DFT results

## AgBaI$_3$ (space group No. 12), (001) face, 15.2 Å film
HSE06 results
surface energy σ: 0.1 J/m²

## NiTiSi$_2$ (space group No. 129)
PBEsol results
bulk elastic modulus: 149 GPa

## Na$_2$K$_2$SSe (space group No. 99), I incorporated on the S sublattice, 1 in 4
LDA results
remark: doubtful: it includes the strain energy of another functional's geometry
energy of substitution: 1.2 eV

## NiCo$_2$Ir (space group No. 187), (11$\bar{2}$0) face, 5.2 Å film
r2SCAN+rVV10 results
work function φ: 4.7 eV

## In$_5$AsSb$_4$ (space group No. 12), neutral Sb vacancy (site 1 of 2), 30-atom cell
SOGGA results
density of states N(E) averaged over approximately E$_F$ ± 0.4 eV: 0.507 states/eV per atom

## Ti$_6$GeSi$_2$ (space group No. 157), Hf incorporated on the Ti sublattice (11-fold site), 1 in 18
AM05 results
density of states N(E) averaged over approximately E$_F$ ± 0.4 eV: 0.709 states/eV per atom

## BiZnBaSb (space group No. 12)
optB88-vdW results
density of states N(E) averaged over approximately E$_F$ ± 0.4 eV: 0.236 states/eV per atom

## V$_5$TiSb$_2$ (space group No. 115), neutral vanadium vacancy (site 1 of 2), 32-atom cell, from the pure elements
rMS-RPBEl results
remark: doubtful: it includes the strain energy of another functional's geometry
E$_f$: 1.7 eV

## TaLiO$_3$ (space group No. 63), (010) face, 15.1 Å film
PBEsol results
surface energy σ: 3.1 J/m²

## Tl2RuCl2Br4 (space group C2/m)
PBEsol results
remark: without LO-TO splitting
highest phonon wavenumber at q = 0 (without LO–TO splitting): 329 1/cm

## VMoS$_4$ (space group No. 8), two-dimensional (2D) nanosheet, 1 layer
r2SCAN+D3(BJ) results
cleaving energy: 0.5 J/m²

## PbAl2ZrO6 (space group P-3m1), (11-20) surface, 6.9 Å film
WC results
remark: doubtful: it includes the strain energy of another functional's geometry
surface energy σ: 0.7 J/m²

## CsRbCd2Sb2 (space group P4mm, no. 99), Na_Cd, 1 in 8
HSE06 results
density of states N(E) averaged over approximately E$_F$ ± 0.4 eV: 0.229 states/eV per atom

## YSr$_4$Se$_5$ (space group No. 87), Hf incorporated on the Sr sublattice, 1 in 16
PET-OMAD-S (machine-learned potential) results
energy of substitution: 3.2 eV

## PdMnNb$_2$ (space group No. 123)
PET-OMat-S (machine-learned potential) results
heat of formation: -0.2 eV atom⁻¹

## ZnRu$_2$O$_6$ (space group No. 136), Ir incorporated on the Ru sublattice, 1 in 8
r2SCAN+SOC results
energy of substitution: 0.6 eV